{"compound": "the gas-phase protolysis Rh(CH2CHCH2)3 + CH3OH → Rh(CH2CHCH2)2(CH3O) + CH3CHCH2", "method": "PBE0-D3(BJ)//ωB97X-D3(BJ)", "remark": "the same calculation in ωB97M-V missed its lab check on transition metals' reaction enthalpies", "298 K reaction enthalpy [kJ/mol]": 66.6}
{"compound": "the gas-phase oxidative addition Rh(CH2CHCH2)(CO)2 + SiH2Cl2 → Rh(CH2CHCH2)(SiH2Cl)Cl(CO)2", "method": "ωB97M-V//ωB97X-D3(BJ)", "remark": "this method missed its lab check on transition metals' reaction enthalpies; a species has a lower, rearranged form", "298 K reaction enthalpy [kJ/mol]": 18.6, "Gibbs free energy of reaction at 100 °C and 1 bar [kJ/mol]": 84.1, "Gibbs free energy of reaction at 200 °C and 1 bar [kJ/mol]": 101.9, "Gibbs free energy of reaction at 300 °C and 1 bar [kJ/mol]": 119.6, "Gibbs free energy of reaction at 400 °C and 1 bar [kJ/mol]": 137.1}
{"compound": "the gas-phase reaction TeCl2 + NH3 → TeCl(NH2) + HCl", "method": "ωB97M-V//PBE0-D3(BJ)", "remark": "not checked against measurements", "ΔH_298K for the reaction [kJ/mol]": 31.2, "Gibbs free energy of reaction at 298 K and 1 bar [kJ/mol]": 32, "Gibbs free energy of reaction at 500 K and 1 bar [kJ/mol]": 33, "Gibbs free energy of reaction at 700 K and 1 bar [kJ/mol]": 32}
{"compound": "the gas-phase reaction Hf(MeCp)2(CH3)2 + cyclo[NHSiH2NHSiH2] → Hf(cyclo[NSiH2NHSiH2])(MeCp)(CH3)2 + MeCpH", "system": "second reactant: a molecular model of a silazane ring of two Si; surface modeled: silicon nitride; MeCpH: 1-methylcyclopentadiene", "method": "r2SCAN-D4//ωB97X-D3(BJ)", "remark": "not checked against measurements; a structure keeps a stray imaginary mode", "298 K reaction enthalpy [kJ/mol]": 52.2}
{"compound": "the gas-phase reaction CH2CHNCH2 → CH2NH + C2H2", "method": "RPBE//PBE0-D3(BJ)", "remark": "not checked against measurements", "ΔH_298K of reaction [kJ/mol]": 150.8}
{"compound": "gas-phase reaction CH3C(O)NCH2 → CH2CO + CH2NH", "method": "ωB97M(2)//PBE0-D3(BJ)", "remark": "not checked against measurements", "ΔH_298K of reaction [kJ/mol]": 119.8}
{"compound": "gas-phase reaction ZrCl3(NiPr2) → ZrHCl3 + iPrN=CMe2", "method": "CCSD(T)//PBE0-D3(BJ)", "remark": "not checked against measurements", "ΔH_298K for the reaction [kJ/mol]": 225.1}
{"compound": "the gas-phase reaction SbH2(vinyl) → SbH3 + C2H2", "method": "CCSD(T)//PBE0-D3(BJ)", "remark": "not checked against measurements", "ΔH_298K for the reaction [kJ/mol]": 144.3}